Simulation summary

[rev-vdW-DF2] SiBr2Cl adsorbate on a Sc/Si-terminated ScSi(010) slab (bulk axes c < a < b) (remark: this method missed its lab check; the program warned about an electronic state; some starts fell apart, so it may be short-lived): formation energy relative to HCl(g), SiH4(g), HBr(g) and H2(g) = -4.92 eV
[r2SCAN on r2SCAN+rVV10 geometries] TiSi2(001) (Strukturbericht C54, clean surface), surface Ti atom (bonded to 8 Si, and to F of the adsorbate; 0.1 Å above the adsorbate-free surface's top heavy atom; one of 3 alike) beside reacted SF6 (split into F3S (on Si) and 3 × F (on Ti)), surface coverage 0.64 nm⁻² (remark: the thin slab distorts; the surface is metastable, as it has a lower form; other products may be lower): Bader atomic charge q(Ti) in the electronic ground state = 1.49 e, q_Bader(Ti) with the core hole (hole charge included) = 1.08 e, max–min spread in initial-state Ti 2p3/2 chemical shifts among like atoms = 0.07 eV
[rev-vdW-DF2] dissociation of adsorbed CH2N into adsorbed HCN and an adsorbed H atom on Ni-terminated δ-Ni2Si(100) (axes b < a < c) (remark: not checked against measurements): surface reaction energy ΔE, each adsorbate in its own cell = 0.24 eV
[TASK on r2SCAN geometries] Sb-substituted SnO2 (P42/mnm, Sn-site dopant fraction x = 6.25%, N_Sb = 1.7×10²¹ cm⁻³), periodic dopants in the neutral charge state, lattice vectors of the r2SCAN-relaxed undoped host, spin-orbit effects omitted (remark: not checked against measurements): number of free electrons per dopant atom = 1
[CCSD(T)//ωB97X-D3(BJ)] I-loss channel forming SnF3⁻ in DEA to gaseous SnF3I (remark: not checked against measurements): thermochemical reaction threshold ΔE(0 K) = -1.66 eV
[rev-vdW-DF2] I2 on the Si-terminated (10-12) surface of TaSi2: zero-point energy change on adsorption (ΔZPE) = 0.01 eV, sum of net atomic Bader charges over the adsorbate = -0.29 e, ΔΦ (after minus before adsorption) at one adsorbate per 1.53 nm² = 0.67 eV, ω_max of the adsorbate (harmonic) = 129 cm^-1
[r2SCAN+rVV10] β-Si3N4(0001) with surface densities of 6.0 nm⁻² for NH2 and 6.0 nm⁻² for NH, band of the wag of NH2 bonded to Mo and Si (mixed with the twist of NH2 bonded to Mo and Si; one mode per cell) at the reacting site after the step Mo(CO)6 → Mo(CO)5* + CO, in-plane cell area of 1.5 nm² (remark: such values missed their lab check in r2SCAN+rVV10; the product may have lower forms): harmonic vibrational frequency = 1004 cm^-1
[DFT (PBEsol)] CaMgPd (space group Pnma), r2SCAN-relaxed structure, b < a < c: product of bulk resistivity and electron mean free path for current along a, with constant mean free path = 16.8 ×10⁻¹⁶ Ω m², b-axis ρ₀λ figure of merit in the constant-mean-free-path approximation = 14.5 ×10⁻¹⁶ Ω m², c-axis ρ₀λ figure of merit in the constant-mean-free-path approximation = 18.7 ×10⁻¹⁶ Ω m², resistivity-mean free path product ρλ in the constant-λ approximation (from the orientationally averaged conductivity) = 16.5 ×10⁻¹⁶ Ω m²
[LAK on r2SCAN geometries] non-crystalline In–Ga–Zn oxide with [In]:[Ga]:[Zn] = 4:2:3, O atom (bonded to 1 In, 1 Ga and 1 Zn at 1.80 to 2.12 Å), quenched sample no. 6, free of defects (remark: such values missed their lab check; a learned potential made the glass): ¹⁷O quadrupolar coupling constant C_Q = 3.59 MHz
[transition-state theory on r2SCAN+rVV10] clean Pt(111), Mo(CO)6 adsorbed, A = 1.07 nm², P = 10 Pa (remark: a lower, reacted state exists; its electronic state is in doubt): log10 θ_mol,eq (fractional, non-reactive) at 250 °C = 0.0
[optB88-vdW//rev-vdW-DF2] breakdown of Al(C2H5)F2 already adsorbed on Al/Co-terminated CoAl(110) into AlF2* and C2H5* (remark: the same calculation in rev-vdW-DF2 missed its lab check; an earlier saddle may be higher; no saddle was found on the path): forward barrier on the proposed reaction coordinate, measured from the adsorbed reactant = 0.31 eV, energy of the highest point on the proposed path relative to the gas-phase reactant = -1.54 eV
[HSE06 on r2SCAN geometries] a-InGaZnO4 (cooling rate 270 K/ps), O atom (bonded to 1 In, 1 Ga and 2 Zn; 3.71 Å from the defect) at interstitial H (charge -1; as a hydroxyl; nearest metals Zn at 2.6 Å, In at 2.6 Å, In at 2.7 Å, Ga at 3.0 Å and In at 3.4 Å) (remark: such values missed their lab check; a learned potential made the glass; metals trap two of the electrons, and in HSE06 such forms are almost never as stable as charge +1; the sign means little, as η is near 1): ¹⁷O quadrupolar coupling constant C_Q = -3.61 MHz